Task: estimate the r²SCAN+rVV10 result for the reaction Mg(C5H5)2(g) → MgC5H5* + C5H5* (dissociative adsorption; MgC5H5 goes to the N atom and C5H5 to the Ga atom) at two top atoms that surface each other across a trough (bare Ga and bare N) on GaN(101̄0) surface without adsorbates (1.32 nm² slab cell) (remark: crowded by its periodic images; the saddle covers only a later part of the step).
Answer: transition-state interatomic distance of the Mg–N bond made in the reaction 2.05 Å, transition-state interatomic distance of the C–Ga bond made in the reaction 2.23 Å, TS bond length r(Mg–C), shortest of 5 bonds broken in the reaction 2.68 Å, TS bond length r(Mg–C), longest of 5 bonds broken in the reaction 4.73 Å and lower bound on the size of the imaginary frequency along the reaction coordinate at the TS 112 cm^-1